First-principles data

Compound  System  Theory  Remark  Result
the gas-phase reaction [Rh(CO)4]2 → 2 Rh(CO)4  -  a collision-limit estimate on ωB97M-V//PBE0-D3(BJ)  not checked against measurements; unsure, as CCSD(T) disagrees; the dimer is a loose pair  log10 of an upper bound on the high-pressure rate constant in s⁻¹ (200 °C) 2.6; log10 of an upper bound on the high-pressure rate constant in s⁻¹ (300 °C) 5.7; log10 of an upper bound on the high-pressure rate constant in s⁻¹ (400 °C) 7.8
a-Al2O3 with an OH site density of 7.2 sites/nm²  bis(ethylbenzene)molybdenum adsorbed on a full inhibitor layer of aniline (bound by aniline + OH* → C6H6N* + H2O; 4.5 per nm²), less one molecule per cell,, 1.11 nm² surface unit cell  transition-state theory on HSE06-D3(BJ)//r2SCAN+rVV10  not checked against measurements; one patch of a glass that a learned potential made; the slab has a lower form; with estimated vibrations  Arrhenius activation energy of molecular desorption (250 °C) 0.86 eV; log10 of the rate constant of molecular desorption in s⁻¹ (150 °C) 8.2; log10 of the rate constant of molecular desorption in s⁻¹ (250 °C) 10.2; log10 of the rate constant of molecular desorption in s⁻¹ (350 °C) 11.5
Mo(110) surface with a 1/2 ML (2×1) oxygen overlayer in threefold sites  surface Mo atom (bonded to 2 O and 10 Mo, and to C of the adsorbate; 1.2 Å below the adsorbate-free surface's top heavy atom; one of 2 alike) beside reacted Mo(CO)6 (split into C5MoO5 (on Mo and O) and CO (on Mo)), coverage 0.89 × 10¹⁴ cm⁻²  r2SCAN ΔSCF on r2SCAN+rVV10 geometries  its lab check passed, but had no case like this; other products may be lower  core-level Mo 3d5/2 binding energy (from the Fermi level, calibrated to one measured line) 228.19 eV; core-level Mo 3d5/2 binding-energy shift (relative to the substrate's own line) 0.29 eV; initial-state part of the Mo 3d5/2 shift (relative to the substrate's own line) 0.33 eV; final-state (screening) part of the Mo 3d5/2 shift (relative to the substrate's own line) -0.04 eV
gas-phase dissociation Zr(NEt2)2⁻ → Zr(NEt2)⁻ + NEt2  -  ωB97M-V//ωB97X-D3(BJ)  not checked against measurements  dissociation energy at 0 K 3.69 eV